Computed values

- the reaction Ta(NH3)F* → TaF* + NH3* on N-terminated ε-TaN(10-11): rev-vdW-DF2 (remark: the barrier may be too low, as DFT didn't follow the whole path; the saddle is mainly another motion than the bond's breaking) breaking Ta-N bond distance at the TS 2.67 angstrom, imaginary frequency of the transition state (magnitude, rigid slab) 94 cm⁻¹, transition-state net Bader charge of the adsorbate 0.86 e, zero-point vibrational energy correction to the forward reaction barrier -0.02 eV